Simulation summary

r2SCAN+U, at 300 K with vibrations gives triclinic Y₄NiMn₃O₁₂ (space group P1̄) a mean atomic volume at T = 300 K including lattice vibrations from r2SCAN with a Hubbard U correction of 11.21 Å3/atom.
r2SCAN+U, at 300 K with vibrations gives orthorhombic CuNi₃O₄ (space group Cmmm) a mean atomic volume at T = 300 K including lattice vibrations from r2SCAN with a Hubbard U correction of 9.40 Å3/atom.
r2SCAN+U, at 300 K with vibrations predicts that monoclinic La₂NiTiO₆ (space group P2₁/c) has a mean atomic volume at T = 300 K including lattice vibrations from r2SCAN with a Hubbard U correction of 12.32 Å3/atom.
r2SCAN+U, at 300 K with vibrations gives Tb2NiMnO6 (space group P21/c) a mean atomic volume at T = 300 K including lattice vibrations from r2SCAN with a Hubbard U correction of 11.02 Å3/atom.